Simulation summary

## Ca₃Hg₂AsP₃ [Cm]
DFT-PBEsol results
electronic DOS in a window of about ±0.4 eV centered on the Fermi energy: 0.112 states/eV per atom
ΔE_mix vs. C2/m Ca₃Hg₂As₄ and C2/m Ca₃Hg₂P₄: 9.412 meV per atom

## Nb₂MnSi₂ [P4/mbm], substitutional Al on the Si site, substituted fraction x = 1/12
DFT-r2SCAN results
remark: not the ground state
electronic DOS in a window of about ±0.4 eV centered on the Fermi energy: 0.393 states/eV per atom
electron spin polarization in an energy window around EF: 30.76 %
total spin magnetic moment of the cell: 17.74 Bohr magnetons
maximum site-projected spin moment: 3.483 Bohr magnetons